DFT results

Compound; Space group; Functional; avg. distance from In to its 9 NNs [Å]
Cu₂InTl₃Cl₄Br₄; Amm2, No. 38; PBEsol; 3.269